First-principles data

## TiVCu2 [Pmm2]
LDA results
calculated E<sub>gap</sub>: 0.00 eV

## rhombohedral HgPbSeTe [R3m, rhombohedral]
PBEsol results
remark: doubtful
density of states within about 0.2 eV of the Fermi energy: 0.241 states/eV per atom

## monoclinic BaOSeZn [Pm, monoclinic], biaxially strained by -1.5% in the (001) plane
PW91 results
hole effective mass (harmonic mean over directions): 0.627 m_0

## Pb2ZnSe2Te [Immm]
MACE-MPA-0 (machine-learned potential) results
V/N: 27.9 Å3/atom

## trigonal Al<sub>2</sub>GaP<sub>3</sub> [P3m1, trigonal], biaxially strained by -1.6% in the (0001) plane
GW (G0W0 from PBE) results
calculated lowest direct bandgap: 3.276 eV

## trigonal GeP<sub>2</sub>Yb [P3m1, trigonal], in the EuGeP<sub>2</sub> lattice
PBEsol results
remark: doubtful
density of states within about 0.2 eV of the Fermi energy: 0.312 states/eV per atom

## L12 Pt<sub>3</sub>Sn, at 7.5 GPa
r2SCAN results
remark: without LO-TO splitting
top zone-centre optical mode: 187 cm⁻¹

## orthorhombic Hf<sub>3</sub>Si<sub>4</sub>Zr [Pmmm, orthorhombic]
PET-OMat-S (machine-learned potential) results
remark: without LO-TO splitting
top zone-centre optical mode: 338 cm⁻¹

## TaTiSiGe [Pm]
PET-OMat-S (machine-learned potential) results
remark: without LO-TO splitting
top zone-centre optical mode: 380 cm⁻¹

## TiCoCuAl [Pmmm]
MACE-MPA-0 (machine-learned potential) results
formation energy per atom: -0.34 eV/atom

## tetragonal AgAs<sub>2</sub>AuMn<sub>2</sub> [P-4m2, tetragonal], in the AgCuMn<sub>2</sub>As<sub>2</sub> lattice
PBEsol results
density of states within about 0.2 eV of the Fermi energy: 0.518 states/eV per atom
spin polarisation of the electronic states near the Fermi level: -25.03 %
largest single-site spin moment (m<sub>max</sub>): 3.172 μ_B

## MgCo3O4 [P3m1]
PBEsol results
remark: not the ground state
magnetic moment: 1.08 μ_B/atom

## FeCo2Te4 [C2/m], at 10 GPa
PBE results
unit cell dimension a: 11.98 Å
lattice parameter b: 3.780 Å
lattice parameter c: 6.450 Å
mass density: 9.034 g/cm^3
average nearest-neighbor distance: 2.489 Å
shortest center-to-vertex distance in the Te coordination polyhedron: 2.473 Å

## rhombohedral AlInO<sub>3</sub> [R32, rhombohedral]
r2SCAN results
formation energy per atom: -2.48 eV/atom

## NbWS2Se2, sheet, -0.8% biaxial strain in its plane
PBE results
remark: doubtful
electron work function: 5.35 eV

## monoclinic Bi<sub>3</sub>SbSe<sub>3</sub>Te<sub>3</sub> [Cm, monoclinic]
LDA results
V/N: 29.8 Å3/atom